MACE-MPA-0 (machine-learned potential) gives CoCu4Pd2 (No. 160) a shear modulus (VRH average) of 57.66 GPa, a Young's modulus (Voigt–Reuss–Hill average) of 153.1 GPa, a stiffness matrix element C11 of 247.6 GPa, a stiffness matrix element C12 of 110.5 GPa, a stiffness matrix element C13 of 88.58 GPa and a stiffness matrix element C33 of 263.2 GPa.
MACE-MPA-0+D3(BJ) (machine-learned potential) predicts that Sn2As2Se5 (P-3m1) has a shear modulus (VRH average) of 18.39 GPa, a Young's modulus (Voigt–Reuss–Hill average) of 47.48 GPa, a stiffness matrix element C11 of 73.75 GPa, a stiffness matrix element C12 of 26.98 GPa, a stiffness matrix element C13 of 28.79 GPa and a stiffness matrix element C33 of 39.59 GPa.
MACE-MPA-0 (machine-learned potential) gives La4PSTe2 (No. 10) a shear modulus (VRH average) of 32.42 GPa, a Young's modulus (Voigt–Reuss–Hill average) of 81.99 GPa, an isotropic Poisson ratio (VRH) of 0.265, an aggregate compressional wave velocity VP of 4.101 km s⁻¹, a speed of sound (shear waves, polycrystal) of 2.321 km s⁻¹ and a Debye temperature ΘD from the average sound velocity of 246.9 K.
WC gives MgPbSe2 (P4/mmm) a shear modulus (VRH average) of 33.60 GPa, a Young's modulus (Voigt–Reuss–Hill average) of 84.57 GPa, a stiffness matrix element C11 of 101.7 GPa, a stiffness matrix element C12 of 57.00 GPa, a stiffness matrix element C13 of 16.98 GPa and a stiffness matrix element C33 of 139.5 GPa.
MACE-MPA-0 (machine-learned potential) predicts that BiPSiZn (No. 9) has a shear modulus (VRH average) of 18.23 GPa, a Young's modulus (Voigt–Reuss–Hill average) of 49.66 GPa, an isotropic Poisson ratio (VRH) of 0.362, an aggregate compressional wave velocity VP of 3.866 km s⁻¹, a speed of sound (shear waves, polycrystal) of 1.798 km s⁻¹ and a Debye temperature ΘD from the average sound velocity of 207.4 K.
GGA-PBEsol predicts that Ca2TiSe4 (Cmmm) has a shear modulus (VRH average) of 25.57 GPa, a Young's modulus (Voigt–Reuss–Hill average) of 63.49 GPa, a 50th-percentile optical transition energy of 2.818 eV, an isotropic Poisson ratio (VRH) of 0.242 and an aggregate compressional wave velocity VP of 4.342 km s⁻¹.
SevenNet-0 (machine-learned potential) gives ScGaB2O6 (R-3) a shear modulus (VRH average) of 80.11 GPa, a Young's modulus (Voigt–Reuss–Hill average) of 206.3 GPa, a stiffness matrix element C11 of 333.4 GPa, a stiffness matrix element C12 of 128.2 GPa, a stiffness matrix element C13 of 93.75 GPa and a stiffness matrix element C33 of 209.0 GPa.
PET-OMat-S (machine-learned potential) predicts that MgCuAgI4 (Ama2) has a shear modulus (VRH average) of 6.44 GPa, a Young's modulus (Voigt–Reuss–Hill average) of 16.83 GPa, a highest phonon frequency at q = 0 for the cell used in the calculation of 250.3 cm^-1, an energy relative to the ordered I-4 structure of 7.411 meV atom⁻¹, an isotropic Poisson ratio (VRH) of 0.306 and an aggregate compressional wave velocity VP of 2.243 km s⁻¹.
SevenNet-l3i5 (machine-learned potential) gives Al2As4In3Sb (No. 160) a shear modulus (VRH average) of 21.43 GPa, a Young's modulus (Voigt–Reuss–Hill average) of 56.45 GPa, a stiffness matrix element C11 of 81.56 GPa, a stiffness matrix element C12 of 36.31 GPa, a stiffness matrix element C13 of 34.37 GPa and a stiffness matrix element C33 of 90.88 GPa.
SevenNet-l3i5 (machine-learned potential) gives Al3Cd2VZn (No. 12) a shear modulus (VRH average) of 42.20 GPa, a Young's modulus (Voigt–Reuss–Hill average) of 110.8 GPa, an isotropic Poisson ratio (VRH) of 0.313, an aggregate compressional wave velocity VP of 5.299 km s⁻¹, a speed of sound (shear waves, polycrystal) of 2.764 km s⁻¹ and a Debye temperature ΘD from the average sound velocity of 350.5 K.
SevenNet-0 (machine-learned potential) gives Sr2ZrPbO6 (P21/c) a shear modulus (VRH average) of 61.41 GPa, a Young's modulus (Voigt–Reuss–Hill average) of 158.2 GPa, an isotropic Poisson ratio (VRH) of 0.288, an aggregate compressional wave velocity VP of 5.684 km s⁻¹, a speed of sound (shear waves, polycrystal) of 3.100 km s⁻¹ and a Debye temperature ΘD from the average sound velocity of 419.2 K.
MACE-MPA-0 (machine-learned potential) gives LaZr2Sn (Cmcm) a shear modulus (VRH average) of 26.03 GPa, a Young's modulus (Voigt–Reuss–Hill average) of 68.68 GPa, an isotropic Poisson ratio (VRH) of 0.319, an aggregate compressional wave velocity VP of 3.868 km s⁻¹, a speed of sound (shear waves, polycrystal) of 1.993 km s⁻¹ and a Debye temperature ΘD from the average sound velocity of 219.1 K.
MACE-MPA-0 (machine-learned potential) predicts that FeIrSi2Y (No. 119) has a shear modulus (VRH average) of 83.98 GPa, a Young's modulus (Voigt–Reuss–Hill average) of 213.9 GPa, a stiffness matrix element C11 of 260.1 GPa, a stiffness matrix element C12 of 96.26 GPa, a stiffness matrix element C13 of 110.4 GPa and a stiffness matrix element C33 of 262.5 GPa.
PET-OMat-S (machine-learned potential) gives Na2PdS2 (No. 36) a shear modulus (VRH average) of 14.80 GPa, a Young's modulus (Voigt–Reuss–Hill average) of 39.41 GPa, an isotropic Poisson ratio (VRH) of 0.331, an aggregate compressional wave velocity VP of 4.091 km s⁻¹, a speed of sound (shear waves, polycrystal) of 2.055 km s⁻¹ and a Debye temperature ΘD from the average sound velocity of 250.7 K.
PET-OMat-S (machine-learned potential) predicts that GaLuZn2 (No. 63) has a shear modulus (VRH average) of 46.08 GPa, a Young's modulus (Voigt–Reuss–Hill average) of 115.6 GPa, an isotropic Poisson ratio (VRH) of 0.254, an aggregate compressional wave velocity VP of 4.011 km s⁻¹, a speed of sound (shear waves, polycrystal) of 2.303 km s⁻¹ and a Debye temperature ΘD from the average sound velocity of 290.9 K.
SevenNet-0 (machine-learned potential) predicts that CeNi3PdPt (No. 74) has a shear modulus (VRH average) of 45.20 GPa, a Young's modulus (Voigt–Reuss–Hill average) of 123.3 GPa, an isotropic Poisson ratio (VRH) of 0.365, an aggregate compressional wave velocity VP of 4.382 km s⁻¹, a speed of sound (shear waves, polycrystal) of 2.023 km s⁻¹ and a Debye temperature ΘD from the average sound velocity of 272.2 K.